Mg2TiIr5Si2 (P4/mbm) by DFT (r2SCAN) -> reflectance (450 nm) 50 %, reflectance (550 nm) 52 %, reflectance (633 nm) 51 %, reflectance (650 nm) 52 %
SnIn3La2 (Pmm2) by DFT (r2SCAN) -> reflectance (450 nm) 47 %, reflectance (550 nm) 46 %, reflectance (633 nm) 50 %, reflectance (650 nm) 52 %
MnSrSbO6 (P312) by r²SCAN+U -> reflectance (450 nm) 14 %, reflectance (550 nm) 11 %, reflectance (633 nm) 11 %, reflectance (650 nm) 11 %
Pd6AgGe (P4/mmm) by DFT (r2SCAN) -> reflectance (450 nm) 57 %, reflectance (550 nm) 59 %, reflectance (633 nm) 62 %, reflectance (650 nm) 62 %
Zn6AuMg2 (C2/m) by DFT (r2SCAN) -> reflectance (450 nm) 72 %, reflectance (550 nm) 68 %, reflectance (633 nm) 70 %, reflectance (650 nm) 70 %
USbAs (P4/nmm) by DFT (r2SCAN) -> reflectance (450 nm) 48 %, reflectance (550 nm) 51 %, reflectance (633 nm) 52 %, reflectance (650 nm) 53 %
Hf3Rh4Al (P4/mmm) by DFT (r2SCAN) -> reflectance (450 nm) 38 %, reflectance (550 nm) 34 %, reflectance (633 nm) 40 %, reflectance (650 nm) 42 %
Tl5La3 (Cmcm) by DFT (r2SCAN) -> reflectance (450 nm) 51 %, reflectance (550 nm) 55 %, reflectance (633 nm) 57 %, reflectance (650 nm) 57 %
RhHf2Sc (Immm) by DFT (r2SCAN) -> reflectance (450 nm) 48 %, reflectance (550 nm) 55 %, reflectance (633 nm) 57 %, reflectance (650 nm) 57 %
AlNi3Hf2 (P6_3/mmc) by DFT (r2SCAN) -> reflectance (450 nm) 60 %, reflectance (550 nm) 58 %, reflectance (633 nm) 56 %, reflectance (650 nm) 55 %
ScHf3 (P63/mmc) by DFT (r2SCAN) -> reflectance (450 nm) 53 %, reflectance (550 nm) 56 %, reflectance (633 nm) 48 %, reflectance (650 nm) 49 %
Ir3Ta2B5 (Imm2) by DFT (r2SCAN) -> reflectance (450 nm) 52 %, reflectance (550 nm) 53 %, reflectance (633 nm) 54 %, reflectance (650 nm) 54 %